Relaxed structures from a DFT study of a Si vacancy near the interface of SiO2 on Si(111)

They can include metastable forms and reference structures, such as a clean host or a free molecule. Learned potentials proposed many of the starting structures, and made any amorphous part.

A periodic cell (H6O85Si181, charge -1, net moment 1 μB), relaxed in HSE06:
272
Lattice="11.5491 0 0 0 13.3358 0 -0.2515 0.7446 30.4363" pbc="T T T"
Si 9.485 3.581 0.594
Si 7.551 0.181 0.677
Si 11.391 0.254 0.738
Si 11.537 6.873 0.743
Si 9.539 10.23 0.691
Si 5.558 10.314 0.706
Si 1.894 3.42 0.815
Si 3.708 6.905 0.754
Si 1.798 10.275 0.784
Si 3.719 0.367 0.864
Si 5.556 3.535 0.949
Si 7.571 6.815 0.868
Si 7.574 2.434 1.434
Si 7.538 9.135 1.364
Si 11.399 2.466 1.513
Si 1.851 5.694 1.516
Si 9.57 5.771 1.498
Si 3.704 9.131 1.536
Si 11.442 9.107 1.511
Si 9.482 12.443 1.488
Si 1.788 12.512 1.532
Si 5.619 12.497 1.543
Si 5.606 5.783 1.609
Si 3.691 2.438 1.918
Si 7.572 2.432 3.818
Si 7.568 9.125 3.765
Si 9.495 12.451 3.837
Si 11.392 2.432 3.906
Si 1.827 5.748 3.88
Si 5.634 5.78 3.94
Si 9.549 5.759 3.853
Si 3.728 9.132 3.885
Si 11.424 9.114 3.859
Si 1.759 12.472 3.912
Si 5.633 12.468 3.892
Si 3.619 2.397 4.23
Si 7.6 4.66 4.611
Si 1.802 7.995 4.627
Si 5.663 8.025 4.645
Si 9.49 8 4.592
Si 7.571 11.334 4.612
Si 5.657 1.341 4.704
Si 9.464 1.321 4.671
Si 11.451 4.654 4.678
Si 11.395 11.33 4.67
Si 3.702 11.362 4.668
Si 3.723 4.675 4.761
Si 1.622 1.254 4.973
Si 9.674 1.17 7.008
Si 5.69 1.348 7.034
Si 7.66 4.651 6.966
Si 11.471 4.666 7.024
Si 5.694 8.026 6.997
Si 9.527 8.024 6.956
Si 1.815 8.063 6.976
Si 7.596 11.342 6.97
Si 3.719 11.368 7.026
Si 11.36 11.592 7.007
Si 3.755 4.698 7.079
Si 1.584 1.214 7.471
Si 7.644 0.24 7.728
Si 9.57 3.462 7.718
Si 11.461 6.917 7.747
Si 1.719 10.323 7.715
Si 9.56 10.261 7.707
Si 3.741 0.257 7.833
Si 1.833 3.555 7.843
Si 5.723 3.586 7.76
Si 3.747 6.947 7.776
Si 7.625 6.892 7.754
Si 5.672 10.256 7.765
Si 0.239 0.426 9.685
Si 7.734 0.263 10.063
Si 5.786 3.618 10.098
Si 9.614 3.607 10.061
Si -0.029 6.966 10.103
Si 3.825 6.975 10.114
Si 7.673 6.958 10.114
Si 1.862 10.286 10.063
Si 5.749 10.29 10.115
Si 9.613 10.314 10.059
Si 3.905 0.273 10.173
Si 1.917 3.677 10.166
Si 9.766 12.596 10.681
Si 0 2.506 10.815
Si 1.921 12.517 10.81
Si 3.858 2.54 10.881
Si 7.709 2.48 10.853
Si 5.739 5.837 10.89
Si 9.606 5.836 10.855
Si 1.911 5.886 10.92
Si -0.051 9.181 10.909
Si 3.798 9.2 10.85
Si 7.696 9.202 10.876
Si 5.833 12.5 10.923
Si 9.633 12.549 13.138
Si -0.023 2.493 13.165
Si 7.716 2.481 13.197
Si 3.874 2.567 13.221
Si 5.734 5.822 13.246
Si 9.626 5.849 13.203
Si 3.799 9.182 13.186
Si 7.693 9.192 13.231
Si 1.877 12.482 13.165
Si 1.919 5.852 13.269
Si -0.06 9.16 13.284
Si 5.777 12.508 13.272
Si 1.939 1.395 13.811
Si 7.707 4.713 13.908
Si 5.741 8.077 13.905
Si 5.774 1.424 13.999
Si 9.634 1.402 14.05
Si -0.011 4.712 13.98
Si 1.903 8.07 14.033
Si -0.067 11.406 14.007
Si 3.818 11.39 13.975
Si 9.555 8.034 14.101
Si 7.701 11.402 14.073
Si 3.814 4.755 14.162
Si 1.971 1.365 16.094
Si 7.729 4.677 16.223
Si 5.727 8.059 16.218
Si 5.762 1.432 16.341
Si 0.016 4.722 16.333
Si 3.77 11.368 16.327
Si 9.648 1.423 16.449
Si 1.912 8.064 16.382
Si 11.402 11.389 16.371
Si 9.507 7.969 16.501
Si 7.604 11.36 16.508
Si 3.807 4.754 16.603
Si 0.106 13.643 17.024
Si 3.84 13.604 16.999
Si 1.85 3.466 17.128
Si 5.835 3.662 17.134
Si 7.475 6.809 17.128
Si -0.008 6.94 17.134
Si 1.792 10.303 17.059
Si 7.659 13.654 17.125
Si 9.651 3.693 17.203
Si 5.601 10.177 17.21
Si 3.887 7.075 17.268
Si 9.514 10.195 17.27
H 3.785 13.637 18.479
O 0.564 0.475 18.611
O 1.558 3.004 18.707
O 6.167 3.898 18.745
O 6.926 6.49 18.679
O 1.655 10.348 18.692
O 7.486 0.507 18.755
O 9.759 3.918 18.848
O 5.312 9.868 18.834
O 4.179 7.47 18.87
O 9.527 10.017 18.925
Si 1.219 1.643 19.519
Si 0.221 6.829 19.461
Si 6.587 5.197 19.625
H 1.273 5.857 19.834
Si 4.591 8.757 19.801
O 10.322 6.267 20.027
O 0.662 8.294 20.067
Si 1.656 9.585 20.105
Si 9.557 4.832 20.18
O 7.965 11.7 20.162
Si 8.044 13.307 20.151
O 2.552 1.1 20.254
O 9.562 13.79 20.348
O 7.966 4.948 20.426
Si 8.912 10.409 20.364
O 3.194 9.24 20.457
O 0.15 1.912 20.696
O 5.344 5.381 20.665
O 8.024 9.25 21.05
O 5.569 8.504 21.093
O 1.154 10.648 21.205
O 7.202 0.572 21.357
Si 10.672 0.896 21.421
O 10.091 10.729 21.398
O 10.132 4.153 21.51
O 4.755 1.408 21.56
Si 3.159 1.469 21.695
O -0.115 12.903 21.921
Si 6.742 9.144 22.033
Si -0.084 11.291 21.995
O 2.693 2.96 22.131
Si 5.204 5.495 22.274
Si 6.034 0.893 22.382
O 10.056 1.775 22.64
O 1.416 6.82 22.578
O 6.325 10.59 22.62
O 6.652 6.055 22.691
O 3.961 6.433 22.762
O 2.637 13.779 22.842
Si 10.426 3.348 22.862
H 0.631 7.225 22.945
O 5.116 4.087 23.064
O 5.614 12.95 23.238
O 0.411 3.481 23.257
O 6.571 1.987 23.425
O 7.131 8.367 23.422
Si 1.975 3.396 23.521
O 0.03 10.831 23.525
Si 2.568 6.34 23.61
Si 6.048 11.553 23.878
Si 7.033 6.868 24.016
O 9.651 3.983 24.113
O 2.463 4.806 24.07
Si 5.962 3.268 24.167
Si 2.256 0.704 24.402
O 2.318 2.293 24.65
O 8.42 6.298 24.654
O 0.745 13.587 24.682
O 7.193 4.046 24.831
O 4.81 11.063 24.783
O 7.322 11.742 24.87
H 9.85 13.114 24.909
O 2.362 7.141 25.013
Si 0.715 10.572 24.951
O 2.293 10.875 24.955
Si 8.626 4.729 25.082
O 5.8 6.622 25.06
O 0.576 9.011 25.285
O 3.302 13.248 25.343
O 4.974 2.875 25.382
Si 3.541 11.665 25.579
Si 11.108 13.054 25.649
O -0.011 11.528 26.028
Si 1.45 7.923 26.096
Si 7.515 11.952 26.469
O 9.084 4.602 26.627
Si 5.713 6.269 26.646
O 8.915 11.275 26.917
O 7.478 13.513 26.866
Si 5.053 3.255 26.954
O 5.759 4.71 27.049
O 0.317 7.121 26.955
O 10.986 13.935 26.982
O 7.022 7.013 27.177
O 2.438 8.572 27.201
O 3.755 11.449 27.169
O 4.342 6.809 27.265
O 6.341 11.214 27.263
O 5.9 2.124 27.716
O 3.616 3.308 27.66
O 8.469 2.371 27.818
O 10.916 3.116 27.825
O 10.605 9.35 27.803
Si 9.403 3.668 27.918
Si 7.27 1.33 27.98
O 1.563 1.765 27.979
Si 3.727 8.069 28.043
Si 4.991 10.825 28.017
Si -0.032 1.634 28.088
O 9.449 7.026 28.098
Si 10.886 7.764 28.085
O 4.843 9.224 28.052
Si 9.286 10.247 28.109
Si 7.954 7.602 28.318
O 8.05 9.21 28.266
Si 2.673 2.627 28.773
O 9.197 4.377 29.361
O 7.256 0.727 29.469
O 11.079 1.058 29.526
O -0.016 7.585 29.543
O 3.352 7.654 29.542
O 9.441 11.072 29.479
O 5.048 11.349 29.53
O 3.485 1.575 29.705
O 1.96 3.795 29.657
O 7.262 7.191 29.697
H 1.566 11.032 29.727
H 5.053 4.249 29.916

A periodic cell (H12O170Si363, charge +2), relaxed in HSE06:
545
Lattice="11.5491 13.3358 0 -11.5491 13.3358 0 -0.2515 0.7446 30.4363" pbc="T T T"
Si -2.008 3.62 0.559
Si -2.008 16.958 0.553
Si -0.107 0.282 0.697
Si 0.025 6.903 0.746
Si 3.755 6.927 0.735
Si -5.953 10.337 0.688
Si -1.969 10.256 0.681
Si 1.849 10.27 0.735
Si 5.601 10.338 0.687
Si -3.946 13.543 0.655
Si 7.609 13.544 0.656
Si -0.109 13.615 0.695
Si 0.026 20.241 0.732
Si 3.752 20.267 0.734
Si -1.965 23.599 0.674
Si 1.847 23.616 0.73
Si 1.956 3.455 0.756
Si -7.774 13.731 0.794
Si 3.782 13.728 0.799
Si 1.956 16.794 0.758
Si -3.937 6.851 0.855
Si -5.868 16.931 0.851
Si 5.663 16.928 0.858
Si -3.932 20.192 0.85
Si 7.588 9.172 1.348
Si -0.09 2.507 1.446
Si -3.968 9.167 1.35
Si -9.699 12.523 1.445
Si 1.852 12.517 1.431
Si -3.888 15.796 1.416
Si -0.092 15.842 1.433
Si 7.645 15.801 1.408
Si 1.897 5.723 1.491
Si -1.941 5.804 1.487
Si -0.061 9.146 1.51
Si 3.755 9.149 1.519
Si -7.8 9.153 1.518
Si -5.879 12.525 1.507
Si -2.01 12.473 1.467
Si 5.676 12.524 1.51
Si 9.542 12.476 1.474
Si -1.938 19.141 1.479
Si 1.894 19.061 1.486
Si -0.059 22.476 1.492
Si -5.884 19.153 1.586
Si 5.655 19.152 1.589
Si -7.727 15.839 1.768
Si 3.803 15.829 1.79
Si -3.942 9.154 3.749
Si 7.617 9.16 3.747
Si -0.079 2.495 3.821
Si -1.963 5.801 3.84
Si -9.704 12.499 3.815
Si -2.019 12.474 3.818
Si 1.862 12.486 3.8
Si 9.548 12.482 3.828
Si -3.906 15.809 3.807
Si -0.083 15.843 3.806
Si 7.647 15.811 3.793
Si -1.963 19.142 3.832
Si 1.87 19.118 3.846
Si -0.074 22.48 3.839
Si 1.871 5.775 3.852
Si -0.074 9.134 3.863
Si 3.78 9.146 3.862
Si -7.779 9.152 3.862
Si -5.866 12.495 3.857
Si 5.697 12.494 3.859
Si -5.864 19.157 3.914
Si 5.681 19.157 3.917
Si -7.76 15.825 4.054
Si 3.788 15.821 4.083
Si -3.91 4.7 4.605
Si -2.022 8.046 4.598
Si 1.857 8.02 4.618
Si -5.844 8.058 4.634
Si 5.721 8.057 4.632
Si -7.792 11.382 4.634
Si -3.938 11.358 4.598
Si -0.074 11.408 4.598
Si 3.772 11.376 4.629
Si 7.627 11.362 4.603
Si -1.965 14.686 4.614
Si 9.556 14.704 4.616
Si -3.899 18.034 4.601
Si -0.059 18.039 4.643
Si -2.013 21.38 4.591
Si 1.849 21.355 4.613
Si -0.072 24.711 4.609
Si -0.059 4.697 4.652
Si 3.782 4.723 4.732
Si -9.725 14.698 4.666
Si -5.802 14.696 4.676
Si 1.785 14.675 4.655
Si 5.743 14.695 4.681
Si 3.769 18.058 4.733
Si -0.076 11.318 6.938
Si -3.901 4.718 6.96
Si -0.062 4.705 6.997
Si -5.842 8.046 6.987
Si -1.993 8.049 6.962
Si 1.843 8.035 6.965
Si 5.72 8.044 6.984
Si -7.783 11.378 6.991
Si -3.938 11.35 6.956
Si 3.79 11.367 6.984
Si 7.636 11.362 6.963
Si -9.711 14.7 7.017
Si -5.806 14.71 7.012
Si -2.029 14.717 6.96
Si 1.871 14.71 6.994
Si 5.727 14.711 7.016
Si 9.551 14.71 6.973
Si -3.907 18.027 6.953
Si -0.062 18.053 6.987
Si -2.004 21.379 6.961
Si 1.854 21.367 6.964
Si -0.076 24.71 6.965
Si 3.775 4.723 7.053
Si 3.783 18.04 7.052
Si -0.09 0.244 7.794
Si -1.995 3.597 7.76
Si 1.851 3.591 7.797
Si -3.922 6.942 7.78
Si -0.072 6.938 7.767
Si 3.787 6.957 7.784
Si -5.86 10.263 7.779
Si -2.011 10.291 7.787
Si 1.858 10.28 7.771
Si 5.721 10.261 7.777
Si -3.884 13.546 7.794
Si -7.757 13.595 7.794
Si 3.771 13.574 7.804
Si 7.641 13.57 7.782
Si -5.819 16.936 7.772
Si -1.963 16.922 7.77
Si 1.823 16.918 7.804
Si 5.73 16.938 7.774
Si -3.908 20.254 7.775
Si -0.071 20.28 7.761
Si 3.773 20.274 7.785
Si -1.991 23.597 7.767
Si 1.837 23.588 7.753
Si -1.993 3.6 10.106
Si 1.851 3.592 10.139
Si -3.921 6.932 10.141
Si -0.06 6.927 10.123
Si 3.782 6.929 10.125
Si -1.991 10.249 10.143
Si 1.832 10.222 10.116
Si -5.846 10.269 10.132
Si 5.71 10.268 10.13
Si -3.931 13.585 10.134
Si 7.64 13.579 10.127
Si 11.453 13.581 10.148
Si -5.822 16.934 10.111
Si -2.014 16.95 10.11
Si 1.874 16.942 10.142
Si 5.744 16.937 10.113
Si -3.926 20.27 10.136
Si -0.06 20.276 10.117
Si 3.787 20.272 10.125
Si -1.991 23.602 10.131
Si 1.831 23.58 10.104
Si -7.772 13.602 10.155
Si 3.801 13.611 10.16
Si -0.087 13.59 10.271
Si 1.872 12.447 10.85
Si -0.086 2.481 10.891
Si -1.983 5.825 10.892
Si 1.867 5.814 10.917
Si -7.783 9.159 10.882
Si -3.922 9.159 10.924
Si 3.78 9.15 10.883
Si -9.71 12.458 10.886
Si -5.849 12.48 10.942
Si -2.04 12.463 10.944
Si 5.724 12.479 10.939
Si -7.748 15.85 10.895
Si -3.909 15.805 10.895
Si 7.655 15.8 10.893
Si -0.082 15.856 10.854
Si 3.817 15.857 10.897
Si -5.852 19.143 10.915
Si 5.697 19.146 10.917
Si -1.983 19.177 10.889
Si 1.867 19.167 10.915
Si -3.909 22.499 10.919
Si -0.085 22.481 10.948
Si -0.086 9.13 10.956
Si 9.534 12.474 10.967
Si -0.082 2.483 13.231
Si -1.966 5.829 13.236
Si 3.76 9.148 13.218
Si -9.721 12.443 13.229
Si 1.814 12.453 13.222
Si -3.893 15.799 13.239
Si -0.081 15.803 13.222
Si 7.666 15.796 13.238
Si -7.733 15.878 13.238
Si 3.827 15.882 13.24
Si -1.971 19.169 13.232
Si 3.761 22.489 13.218
Si 1.876 5.812 13.275
Si -0.101 9.123 13.329
Si -3.91 9.164 13.282
Si -5.848 12.487 13.303
Si -2.04 12.488 13.339
Si 5.707 12.488 13.3
Si 9.502 12.485 13.338
Si -5.865 19.13 13.271
Si 5.691 19.131 13.273
Si 1.879 19.152 13.272
Si -3.91 22.502 13.278
Si -0.101 22.468 13.324
Si -9.662 14.705 13.837
Si 1.895 14.71 13.824
Si -3.883 4.694 13.936
Si -5.856 8.044 13.946
Si 5.697 8.043 13.944
Si -3.887 18.033 13.933
Si -0.053 4.699 14.024
Si -7.785 11.356 14.025
Si 3.767 11.356 14.005
Si -5.836 14.738 14.026
Si 5.723 14.738 14.026
Si -0.055 18.039 14.004
Si -2.039 8.008 14.138
Si 1.868 8.03 14.053
Si -0.12 11.365 14.061
Si -1.98 14.723 14.109
Si 9.576 14.72 14.119
Si -2.036 21.35 14.135
Si 1.865 21.371 14.05
Si -0.12 24.707 14.069
Si -3.965 11.351 14.181
Si 7.59 11.352 14.187
Si -7.78 18.063 14.186
Si 3.772 18.068 14.185
Si -9.622 14.681 16.118
Si 1.926 14.68 16.107
Si -3.862 17.993 16.244
Si 7.691 17.992 16.247
Si -5.859 8.04 16.259
Si 5.689 8.039 16.257
Si -0.022 4.711 16.369
Si 1.875 8.033 16.404
Si -7.817 11.343 16.368
Si 3.727 11.345 16.353
Si -0.182 11.362 16.419
Si -5.838 14.748 16.368
Si 5.715 14.748 16.368
Si -0.022 18.04 16.353
Si 1.876 21.371 16.401
Si -0.181 24.698 16.425
Si -2.075 7.943 16.532
Si -1.946 14.743 16.5
Si 9.604 14.743 16.508
Si -2.075 21.28 16.528
Si -4.007 11.333 16.601
Si 7.541 11.332 16.604
Si -7.782 18.071 16.628
Si 3.769 18.072 16.627
Si -7.754 13.583 17.025
Si 0.07 13.623 17.049
Si 3.795 13.583 17.012
Si 1.814 3.449 17.147
Si 1.76 10.272 17.085
Si -11.478 13.623 17.059
Si 1.816 16.785 17.137
Si 1.761 23.61 17.091
Si -1.933 3.678 17.235
Si -4.103 6.787 17.153
Si -0.041 6.923 17.171
Si -3.94 13.643 17.164
Si 7.611 13.643 17.171
Si -5.753 16.98 17.154
Si -1.935 17.016 17.226
Si 5.798 16.98 17.155
Si -4.102 20.125 17.152
Si -0.04 20.256 17.158
Si 3.851 7.054 17.303
Si -5.997 10.154 17.266
Si -2.067 10.165 17.303
Si 5.552 10.155 17.259
Si 3.851 20.391 17.303
Si -2.065 23.5 17.306
H -7.809 13.62 18.503
H 3.723 13.615 18.49
O -10.993 13.794 18.631
O 0.556 13.794 18.62
O 1.525 2.994 18.72
O -4.645 6.468 18.699
O 1.641 10.309 18.712
O 1.523 16.326 18.708
O -4.645 19.803 18.697
O 1.648 23.642 18.718
O -4.114 13.865 18.784
O 7.429 13.862 18.791
O -5.413 17.219 18.756
O 6.134 17.219 18.757
O -1.818 3.914 18.869
O 4.137 7.451 18.899
O -6.304 9.849 18.875
O 5.233 9.856 18.867
O -2.01 9.966 18.946
O -1.818 17.249 18.859
O 4.138 20.785 18.899
O -2.012 23.294 18.949
Si 0.172 6.823 19.503
Si -10.346 14.968 19.543
Si 1.202 14.966 19.535
Si 0.176 20.151 19.492
Si -4.99 18.513 19.647
Si 6.558 18.513 19.649
Si -7.006 8.731 19.849
Si 4.537 8.736 19.845
H 1.218 5.845 19.874
H 1.218 19.169 19.863
O -1.286 6.271 20.038
O -1.286 19.605 20.026
O 0.605 8.29 20.096
Si 1.612 9.568 20.14
O -3.577 11.682 20.086
O 7.976 11.681 20.09
O 0.613 21.615 20.087
Si 1.618 22.896 20.143
Si -2.025 4.824 20.207
Si -3.519 13.288 20.156
Si 8.029 13.287 20.16
Si -2.024 18.159 20.198
O -2.005 13.791 20.336
O 9.542 13.795 20.341
O -9.001 14.437 20.257
O 2.548 14.437 20.25
O -3.617 4.915 20.45
Si -2.651 10.391 20.37
O -3.615 18.249 20.445
Si -2.65 23.723 20.372
O 3.14 9.202 20.506
O 3.146 22.532 20.51
O 0.13 1.902 20.711
O 0.13 15.235 20.702
O -6.235 18.711 20.672
O 5.313 18.711 20.673
O -3.563 9.247 21.041
O -3.566 22.582 21.043
O -6.012 8.496 21.125
O 5.532 8.504 21.121
O 1.112 10.655 21.21
O 1.112 23.976 21.217
O -1.498 10.728 21.424
O -4.348 13.821 21.396
O 7.199 13.814 21.402
Si -0.908 14.229 21.428
Si 10.643 14.228 21.431
O -1.496 24.057 21.426
O -1.419 4.155 21.523
O -6.781 14.727 21.545
O 4.766 14.725 21.541
O -1.412 17.492 21.513
Si -8.377 14.803 21.694
Si 3.17 14.802 21.689
O -0.154 12.902 21.938
O -0.15 26.233 21.932
Si -4.831 9.156 22.044
Si 6.713 9.16 22.044
Si -0.119 11.291 22.016
Si -0.118 24.623 22.017
O -8.831 16.298 22.128
O 2.716 16.297 22.123
Si -6.359 18.844 22.283
Si 5.189 18.844 22.283
Si -5.517 14.216 22.393
Si 6.028 14.214 22.394
O 1.395 6.839 22.593
O -5.236 10.615 22.613
O 6.31 10.619 22.611
O -1.531 15.117 22.635
O 10.023 15.112 22.643
O 1.394 20.172 22.588
O -4.911 6.084 22.679
O -4.91 19.422 22.677
O 3.944 6.441 22.763
O -8.902 13.778 22.84
O 2.644 13.777 22.834
O 3.943 19.777 22.762
Si -1.117 3.34 22.869
Si -1.117 16.679 22.861
H 0.612 7.239 22.97
H 0.612 20.577 22.965
O -6.43 17.439 23.076
O 5.117 17.439 23.076
O 0.424 3.43 23.239
O 0.423 16.762 23.235
O -5.958 12.972 23.289
O 5.581 12.973 23.292
O -4.426 8.393 23.433
O -4.954 15.34 23.388
O 6.591 15.339 23.388
O -4.435 21.732 23.433
Si 1.988 3.39 23.516
O 0.012 10.829 23.543
Si 1.987 16.724 23.511
O 0.011 24.17 23.547
Si 2.553 6.346 23.613
Si 2.552 19.681 23.609
Si -5.506 11.562 23.887
Si 6.038 11.563 23.888
Si -4.512 6.886 24.006
Si -4.517 20.224 24.005
O -1.858 4.001 24.126
O 2.442 4.811 24.064
Si -5.558 16.61 24.149
Si 5.989 16.61 24.149
O -1.859 17.346 24.114
O 2.439 18.145 24.059
Si -9.278 14.043 24.4
Si 2.269 14.041 24.395
O -3.118 6.317 24.629
O -9.201 15.632 24.649
O 2.348 15.63 24.644
O -3.122 19.658 24.63
O -10.795 13.6 24.672
O 0.753 13.599 24.668
O 4.817 11.05 24.802
O -6.73 11.052 24.802
O -4.326 17.393 24.807
O 7.221 17.393 24.807
O -4.219 11.747 24.867
O 7.326 11.751 24.866
H -1.693 13.113 24.891
H 9.858 13.108 24.89
O 2.368 7.144 25.02
Si 0.715 10.578 24.961
O 2.295 10.874 24.955
O 2.369 20.479 25.015
Si 0.718 23.916 24.963
O 2.297 24.213 24.953
Si -2.904 4.753 25.064
Si -2.903 18.093 25.059
O -5.74 19.966 25.056
O 5.814 19.967 25.059
O 0.577 9.018 25.306
O -8.242 13.248 25.348
O 3.304 13.245 25.343
O 0.58 22.356 25.302
O -6.524 16.195 25.374
O 5.023 16.196 25.374
Si -8.005 11.665 25.58
Si 3.542 11.663 25.579
Si -0.434 13.066 25.63
Si -0.434 26.402 25.633
O 0.002 11.548 26.037
O 0.006 24.885 26.041
Si 1.468 7.934 26.101
Si 1.468 21.269 26.095
Si -4.019 11.974 26.459
Si 7.531 11.976 26.458
O -2.457 4.642 26.616
O -2.45 17.976 26.61
Si -5.811 19.615 26.638
Si 5.742 19.614 26.64
O -2.618 11.303 26.919
O 8.932 11.299 26.911
O -4.045 13.539 26.852
O 7.51 13.54 26.853
Si -6.456 16.601 26.934
Si 5.094 16.6 26.935
O 0.345 7.134 26.979
O -0.565 13.967 26.954
O 10.978 13.967 26.956
O -5.75 18.055 27.038
O 5.8 18.054 27.041
O 0.341 20.466 26.966
O -4.503 7.034 27.176
O 2.466 8.587 27.198
O -7.79 11.452 27.174
O 3.758 11.454 27.174
O -4.507 20.373 27.171
O 2.465 21.917 27.197
O 4.371 6.812 27.274
O -5.189 11.249 27.272
O 6.36 11.254 27.274
O 4.373 20.146 27.274
O -7.906 16.666 27.616
O 3.643 16.665 27.617
O -5.624 15.481 27.734
O 5.923 15.476 27.732
O -0.612 3.152 27.814
O -0.921 9.377 27.802
O -3.053 15.738 27.809
O 8.492 15.741 27.819
O -0.608 16.487 27.816
O -0.92 22.709 27.803
Si -2.126 3.705 27.894
O -9.974 15.121 27.942
Si -2.123 17.039 27.887
Si -0.023 1.662 28.048
Si 3.758 8.085 28.027
O -6.673 9.236 28.05
Si -6.542 10.839 28.004
Si 5.008 10.842 28.004
Si -4.246 14.691 27.961
Si 7.302 14.689 27.964
Si -0.02 14.996 28.049
O 1.577 15.116 27.953
Si 3.757 21.418 28.026
O -2.074 7.053 28.118
Si -0.64 7.794 28.087
O 4.877 9.238 28.05
Si -2.239 10.274 28.1
O -2.078 20.386 28.106
Si -0.641 21.123 28.077
Si -2.238 23.609 28.096
Si -3.572 7.628 28.31
O -3.475 9.238 28.279
Si -3.573 20.965 28.304
O -3.474 22.574 28.274
Si -8.852 15.98 28.712
Si 2.701 15.98 28.717
O -2.326 4.422 29.341
O -2.329 17.754 29.336
O -0.45 1.084 29.496
O 3.383 7.677 29.535
O -2.067 11.095 29.479
O -6.485 11.361 29.525
O 5.059 11.364 29.526
O -4.235 14.086 29.459
O 7.308 14.081 29.46
O -0.454 14.414 29.495
O 0.01 20.952 29.541
O 3.382 21.011 29.534
O -2.07 24.437 29.471
O 1.998 3.82 29.605
O 0.007 7.64 29.555
O -8.033 14.923 29.639
O 3.522 14.927 29.647
O 2.003 17.156 29.61
O -4.264 7.219 29.695
H 1.599 10.971 29.681
O -4.261 20.555 29.691
H 1.611 24.322 29.676
H -6.256 17.677 29.806
H 5.224 17.674 29.819
